{"compound": "Cu", "space_group": "Fm-3m, cubic", "system": "complex of an interstitial O atom and a substitutional P_Cu defect, 108-site supercell", "method": "PBEsol on rescaled r2SCAN geometries", "remark": "not checked against measurements", "binding energy (of the most stable configuration found, positive if they attract) [eV]": 0.505}